Relaxed structures from a DFT study of the reaction Ga(CH3)3(g) → Ga(CH3)2* + CH3* (dissociative adsorption; Ga(CH3)2 goes to the N atom and CH3 to the Ga atom) at two bonded surface atoms (bare Ga and bare N) on clean In0.25Ga0.75N(10-10)

They can include metastable forms and reference structures, such as a clean host or a free molecule. Learned potentials proposed many of the starting structures, and made any amorphous part.

A slab (C3Ga38H25In11N48), relaxed in r2SCAN+rVV10 with the first 48 atoms held:
125
Lattice="13.0684 0 0 0 10.614 0 0 0 25" pbc="T T F"
H 0 4.736 6
H 3.267 10.043 6
H 3.267 4.795 6.17
H 6.534 4.795 6.17
H 9.801 4.795 6.17
H 0 10.102 6.17
H 6.534 10.102 6.17
H 9.801 10.102 6.17
H 0 2.332 6.699
H 3.267 2.332 6.699
H 6.534 2.332 6.699
H 9.801 2.332 6.699
H 0 7.639 6.699
H 3.267 7.639 6.699
H 6.534 7.639 6.699
H 9.801 7.639 6.699
Ga 0 0 7.654
In 3.267 0 7.654
Ga 6.534 0 7.654
Ga 9.801 0 7.654
N 0 2.003 7.654
N 3.267 2.003 7.654
N 6.534 2.003 7.654
N 9.801 2.003 7.654
In 0 5.307 7.654
Ga 3.267 5.307 7.654
Ga 6.534 5.307 7.654
Ga 9.801 5.307 7.654
N 0 7.31 7.654
N 3.267 7.31 7.654
N 6.534 7.31 7.654
N 9.801 7.31 7.654
Ga 1.634 2.654 8.597
In 4.901 2.654 8.597
Ga 8.168 2.654 8.597
In 11.435 2.654 8.597
N 1.634 4.656 8.597
N 4.901 4.656 8.597
N 8.168 4.656 8.597
N 11.435 4.656 8.597
Ga 1.634 7.96 8.597
Ga 4.901 7.96 8.597
Ga 8.168 7.96 8.597
Ga 11.435 7.96 8.597
N 1.634 9.963 8.597
N 4.901 9.963 8.597
N 8.168 9.963 8.597
N 11.435 9.963 8.597
N 1.512 1.899 10.38
N 11.535 7.215 10.389
N 1.648 7.277 10.421
N 8.051 7.364 10.419
Ga 1.592 10.536 10.447
Ga 8.181 10.606 10.445
N 8.204 1.998 10.468
Ga 11.483 5.233 10.472
Ga 1.608 5.273 10.469
N 4.876 7.486 10.465
Ga 4.921 10.512 10.481
Ga 11.441 10.566 10.482
N 5.015 1.843 10.578
N 11.447 1.908 10.607
In 8.213 5.239 10.591
In 4.874 5.357 10.566
Ga 0.026 7.932 11.303
Ga 3.22 8.025 11.327
N 13.062 9.886 11.346
N 6.573 9.984 11.349
In 3.236 2.561 11.44
Ga 6.574 2.561 11.426
Ga 9.838 2.602 11.407
Ga 13.065 2.632 11.358
N 0.021 4.596 11.364
In 9.811 7.968 11.445
Ga 6.524 8.066 11.36
N 3.238 9.991 11.399
N 9.792 10.088 11.412
N 6.505 4.46 11.52
N 9.985 4.566 11.521
N 3.12 4.686 11.51
N 0.027 7.194 13.208
N 3.214 7.233 13.201
N 6.462 7.384 13.214
N 0.048 1.895 13.254
N 9.835 1.931 13.313
Ga 0.015 5.211 13.307
Ga 0.011 10.527 13.266
N 6.531 2.114 13.413
Ga 3.147 5.278 13.38
Ga 3.211 10.528 13.413
Ga 9.852 10.574 13.373
Ga 9.952 5.18 13.465
In 6.571 5.266 13.5
N 9.921 7.128 13.48
In 6.539 10.572 13.486
N 3.259 1.888 13.552
Ga 1.613 8.058 13.841
Ga 4.803 8.063 13.85
Ga 11.493 2.725 13.865
Ga 11.525 8.052 13.897
Ga 1.602 2.759 13.975
Ga 8.253 2.771 13.982
N 11.484 9.863 14.019
Ga 4.856 2.798 14.054
N 1.583 4.566 14.141
N 1.58 9.855 14.061
N 11.557 4.51 14.165
N 4.744 9.828 14.241
N 4.715 4.637 14.345
N 8.367 4.559 14.301
In 8.194 8.02 14.392
N 8.347 10.06 14.386
H 7.391 6.192 15.831
H 6.278 7.673 15.987
H 2.363 6.105 16.099
H 3.37 7.584 16.203
Ga 4.854 5.41 16.258
C 6.534 6.665 16.339
C 3.248 6.554 16.56
H 6.117 3.271 16.859
H 4.368 3.031 17.075
C 5.196 3.729 17.241
H 6.81 6.768 17.392
H 3.06 6.629 17.634
H 5.316 3.834 18.321

A slab (C3Ga38H25In11N48), relaxed in r2SCAN+rVV10 with the first 48 atoms held:
125
Lattice="13.0684 0 0 0 10.614 0 0 0 25" pbc="T T F"
H 0 4.736 6
H 3.267 10.043 6
H 3.267 4.795 6.17
H 6.534 4.795 6.17
H 9.801 4.795 6.17
H 0 10.102 6.17
H 6.534 10.102 6.17
H 9.801 10.102 6.17
H 0 2.332 6.699
H 3.267 2.332 6.699
H 6.534 2.332 6.699
H 9.801 2.332 6.699
H 0 7.639 6.699
H 3.267 7.639 6.699
H 6.534 7.639 6.699
H 9.801 7.639 6.699
Ga 0 0 7.654
In 3.267 0 7.654
Ga 6.534 0 7.654
Ga 9.801 0 7.654
N 0 2.003 7.654
N 3.267 2.003 7.654
N 6.534 2.003 7.654
N 9.801 2.003 7.654
In 0 5.307 7.654
Ga 3.267 5.307 7.654
Ga 6.534 5.307 7.654
Ga 9.801 5.307 7.654
N 0 7.31 7.654
N 3.267 7.31 7.654
N 6.534 7.31 7.654
N 9.801 7.31 7.654
Ga 1.634 2.654 8.597
In 4.901 2.654 8.597
Ga 8.168 2.654 8.597
In 11.435 2.654 8.597
N 1.634 4.656 8.597
N 4.901 4.656 8.597
N 8.168 4.656 8.597
N 11.435 4.656 8.597
Ga 1.634 7.96 8.597
Ga 4.901 7.96 8.597
Ga 8.168 7.96 8.597
Ga 11.435 7.96 8.597
N 1.634 9.963 8.597
N 4.901 9.963 8.597
N 8.168 9.963 8.597
N 11.435 9.963 8.597
Ga 8.175 0.003 10.445
N 1.53 1.909 10.386
N 11.544 7.21 10.38
N 1.651 7.274 10.422
N 8.05 7.362 10.421
Ga 1.595 10.549 10.446
N 8.198 2.004 10.466
Ga 11.481 5.226 10.473
Ga 1.607 5.265 10.467
N 4.875 7.484 10.471
Ga 4.921 10.516 10.482
Ga 11.443 10.574 10.48
N 5.021 1.842 10.57
N 11.449 1.912 10.607
In 8.205 5.234 10.594
In 4.87 5.354 10.563
Ga 0.028 7.935 11.291
Ga 3.219 8.031 11.322
N 13.062 9.889 11.346
Ga 0.006 2.629 11.354
Ga 9.832 2.6 11.402
N 0.019 4.594 11.366
In 9.827 7.975 11.407
Ga 6.52 8.061 11.355
N 3.236 9.988 11.402
N 6.572 9.975 11.356
N 9.791 10.094 11.411
In 3.269 2.553 11.488
Ga 6.559 2.566 11.456
N 6.496 4.474 11.528
N 9.979 4.564 11.522
N 3.119 4.681 11.505
N 0.021 7.194 13.192
N 3.213 7.22 13.223
N 6.447 7.341 13.236
N 0.039 1.901 13.254
N 9.834 1.945 13.313
Ga 0.006 5.21 13.307
Ga 0.005 10.537 13.266
N 6.528 2.153 13.39
Ga 3.132 5.247 13.357
N 9.939 7.125 13.44
Ga 3.193 10.552 13.42
Ga 9.856 10.595 13.368
In 6.526 0.014 13.478
In 6.523 5.2 13.527
Ga 9.935 5.176 13.463
N 3.245 1.89 13.552
Ga 1.603 8.063 13.803
Ga 4.802 8.087 13.82
Ga 11.491 2.736 13.86
Ga 11.528 8.061 13.878
Ga 1.607 2.754 13.969
Ga 8.238 2.775 13.976
N 11.478 9.868 14.023
N 1.57 9.85 14.066
N 11.545 4.521 14.171
N 1.57 4.572 14.155
In 8.212 8.052 14.238
N 4.741 9.839 14.23
N 8.353 4.57 14.329
Ga 4.857 2.617 14.443
N 4.663 4.603 14.38
N 8.336 10.074 14.376
Ga 4.556 5.185 16.185
H 5.506 1.029 16.344
C 5.152 2.062 16.313
H 7.002 5.993 16.299
H 5.883 7.386 16.382
C 6.058 6.357 16.72
H 5.91 2.686 16.804
H 4.234 2.11 16.902
H 2.377 4.054 16.888
C 3.051 4.777 17.344
H 2.483 5.693 17.528
H 6.156 6.398 17.806
H 3.406 4.407 18.307
